Computed values

Compound & System & Theory & Remark & Energy of the proposed path's top less that on the clean surface, both relative to the gas [eV] \\
\hline
elementary step Al(CH$_{3}$)$_{3}$* → Al(CH$_{3}$)$_{2}$* + CH$_{3}$* on IrAl(110) (Al/Ir termination) precovered with 7.8 CH$_{3}$ per nm² & in-plane cell area 1.02 nm² & optB88-vdW//rev-vdW-DF2 & the same calculation in rev-vdW-DF2 missed its lab check on clean surfaces' barriers; the surface itself rearranges; the layer rearranges into a higher form than its reference, and a lower one may exist; the clean surface was searched harder than the layer; getting through the layer probably has a higher barrier; no saddle was found on the path; it binds differently on the clean surface; the clean surface's value is doubtful & 2.99 \\
the reaction BH3* → BH2* + H* on Ir(111) precovered with 3.1 acac per nm² & 1.61 nm² cell, acac: acetylacetonate & optB88-vdW//rev-vdW-DF2 & the same calculation in rev-vdW-DF2 missed its lab check on clean surfaces' barriers; the layer has a lower arrangement that the search missed; the search may have missed a lower arrangement of the layer; no saddle was found on the path; the clean surface's cell may differ in width; the clean surface's value is doubtful; further bonds break past the saddle; the top lies below the separated reactants or products & 0.43 \\